{"formula": "Tl3Y(BO3)2", "sg": "P-3m1", "xc": "r²SCAN", "in-plane (ab) electron effective mass [m0]": 1.1, "c-axis electron effective mass [m0]": 0.56}
{"formula": "orthorhombic Li₇Yb₂CuN₄", "sg": "No. 44", "xc": "r²SCAN", "volume [Å³ per atom]": 12}